Formula & Theory & B-H separation at the saddle point for the dissociating bond [Å] & Magnitude of the TS imaginary frequency with the slab atoms held fixed [cm⁻¹] & net charge on the adsorbate at the saddle point (Bader partitioning) [e] & Change in forward activation energy on including zero-point energy [eV] \\
\hline
elementary step BH$_{2}$N(C(CH$_{3}$)(NCH$_{3}$))(CH$_{3}$)* → BHN(C(CH$_{3}$)(NCH$_{3}$))(CH$_{3}$)* + H* on the (10$\bar{1}$1) surface of ruthenium & rev-vdW-DF2 & 1.83 & 555 & -0.62 & -0.09 \\